Simulation summary

Ge3Si4C3 (Cm, monoclinic), neutral vacant Ge site (Va(Ge)) (next to 4 Si), 30-atom supercell by MS-B86bl -> DOS near EF (about ±0.4 eV) 0.161 states/eV per atom
CsKCd2Sb2 (P-3m1), (11-20) surface, 9.6 Å film by PBEsol+D3(BJ) -> EA 2.86 eV
antifluorite dilithium sulfide (Fm-3m, cubic), Cd atom occupying a Li lattice site (Cd(Li)), substitution level 1/32 by PBEsol -> M_tot per cell 1 μ_B, largest atomic spin magnetic moment 0.153 μ_B
Y5ScSb6 (C2/m), Te substituting for Sb (site 2 of 2), 1 in 18 by PBEsol -> DOS near EF (about ±0.4 eV) 0.190 states/eV per atom
Ti6TaAlC4 (P-6m2, hexagonal), neutral Ti-on-Ta antisite (Ti(Ta)), 48-atom host supercell, chemical potentials taken from the elemental phases by OFR2 (remark: doubtful: it includes the strain energy of another functional's geometry) -> formation energy E_f -0.13 eV
face-centered cubic cobalt metal, substitutional Cd (Cd(Co)), substitution level 1/27 by PBEsol -> DOS near EF (about ±0.4 eV) 1.058 states/eV per atom, electron spin polarization in an energy window around EF -61.90 %, M_tot per cell 41.88 μ_B, largest atomic spin magnetic moment 1.714 μ_B
MgZnSn3O8 (Cm), neutral O vacancy (site 3 of 6), 26-atom cell by PBE0 -> calculated largest eigenvalue gap in the neighborhood of the Fermi level 3.193 eV, calculated energy separation between the highest filled and lowest empty states 3.193 eV
PtAu4 (I4/m, tetragonal), (101) surface plane, film 6.9 angstroms in thickness by PBEsol -> surface energy σ 1.42 J m-2
Fe4ZnGa (C2/m, monoclinic), (010) surface plane, film 6.0 angstroms in thickness by optB88-vdW -> work function 4.54 eV
V4GaGe (P4/mmm, tetragonal) by r²SCAN -> lattice constant a 3.154 Å, unit-cell edge length c 8.189 Å
Zr3TiN4 (I4/mmm, tetragonal), (100) surface plane, film 6.7 angstroms in thickness by LDA -> work function 2.83 eV
MgAg2Cu (I-4m2), (100) surface, 9.8 Å film by EAM (force field) -> surface energy σ 0.85 J m-2
TiGeN2O (Cc) by PBEsol -> bulk modulus B 82 GPa
Ti4C2SbP (P-6m2, hexagonal) by r²SCAN -> DOS near EF (about ±0.2 eV) 0.480 states/eV per atom
La5Ga2Sn (I4/mcm, tetragonal), neutral Ga-on-La antisite (Ga(La)) (6-fold site), 32-atom supercell by r²SCAN -> mean radial displacement of the defect's first coordination shell (positive outward) 0.035 Å, largest atomic shift in the host crystal 0.779 Å
Mo2RuNi (P4/mmm, tetragonal), Mn atom occupying a Ni lattice site (Mn(Ni)), substitution level 1/8 by PBEsol -> DOS near EF (about ±0.4 eV) 0.743 states/eV per atom, electron spin polarization in an energy window around EF -4.32 %, M_tot per cell 1.498 μ_B, largest atomic spin magnetic moment 1.542 μ_B